[MACE-MPA-0 (machine-learned potential)] orthorhombic TiAgCu₄Co₂ in Pmm2: G_H = 40.52 GPa, polycrystalline Young's modulus (Hill) = 110.0 GPa, Poisson's ratio ν_H in the Hill approximation = 0.358, longitudinal wave velocity of the polycrystalline aggregate = 4.655 km s⁻¹, transverse acoustic velocity v_T in polycrystalline form = 2.192 km s⁻¹, θ_D from elastic constants = 312.4 K
[rVV10] triclinic C₆H₆AlIO₂ in P1̄: G_H = 7.17 GPa, polycrystalline Young's modulus (Hill) = 18.11 GPa, Poisson's ratio ν_H in the Hill approximation = 0.263